Simulation summary

- Cu2SnS3 [Cm], Cm order: revTPSS (remark: doubtful: it includes the strain energy of another functional's geometry) energy relative to the Cc order 58.83 meV/atom
- ordered Mg0.25Zn0.75O [Pc]: rigid-ion Morse (force field) energy relative to the Cc order -0.278 meV/atom
- AlGa2Sb3 [Cm], Imm2 configuration: PBEsol energy relative to the Cc order 0.046 meV/atom